Computed values

mBEEF run on orthorhombic TiMoAl2 (space group Imm2), (010) slab, film 6.3 angstroms in thickness finished: electron work function = 4.42 eV
HSE06 run on monoclinic Ge3Te4 (space group C2/m), (110) slab, film 11.4 angstroms in thickness finished: electron work function = 4.99 eV
SG4 run on tetragonal LaCuNiGe2 (space group I-4m2), (100) slab, film 4.2 angstroms in thickness finished: electron work function = 3.63 eV
HSE06 run on rhombohedral Ni (space group R-3m), (0001) slab, film 12.0 angstroms in thickness (remark: doubtful) finished: electron work function = 4.09 eV; vs lab value: Ni (Fm-3m): work function = 5.01 eV (outgassed surface, photoelectric threshold)
optPBE-vdW run on hexagonal ScAg3Zn2 (space group P63/mmc), (10-10) slab, film 11.6 angstroms in thickness finished: electron work function = 4.45 eV
PBEsol run on tetragonal HfNb2N (space group P4/nmm), (100) slab, film 9.7 angstroms in thickness finished: electron work function = 3.64 eV
PBEsol run on hexagonal Co3PtNi3 (space group P63/m), (0001) slab, film 4.1 angstroms in thickness finished: electron work function = 5.21 eV
r2SCAN+SOC run on cubic IrRh3 (space group Pm-3m), (111) slab, film 4.4 angstroms in thickness finished: electron work function = 5.29 eV
rMS-RPBEl run on FeAu4, (101) slab, parent-cubic {551} orientation, thickness of about 8 Å, with replacement of the outermost gold by mercury finished: electron work function = 4.45 eV
optPBE-vdW run on tetragonal HfSb2 (space group I4/mcm), (101) slab, film 9.0 angstroms in thickness finished: electron work function = 4.90 eV
PBEsol run on InGaSeTe, Bi substituting for Se in a sheet, 1 in 9 (remark: doubtful) finished: electron work function = 5.40 eV
PBEsol+SOC run on rhombohedral V2Mo2Al3 (space group R-3m), (0001) slab, film 6.1 angstroms in thickness finished: electron work function = 4.36 eV
HSE12s run on trigonal SrCaAu2Zn2 (space group P-3m1), (11-20) slab, film 4.5 angstroms in thickness finished: electron work function = 3.07 eV
HSE06 run on monoclinic Mg2YGa4 (space group C2/c), (001) slab, film 14.4 angstroms in thickness finished: electron work function = 3.88 eV
HISS run on tetragonal AgSnBi (space group I4mm), (100) slab, film 6.7 angstroms in thickness finished: electron work function = 4.16 eV
PBEsol run on Ta4GaGeC2 (space group P-6m2), (11-20) surface, 6.3 Å film finished: electron work function = 4.04 eV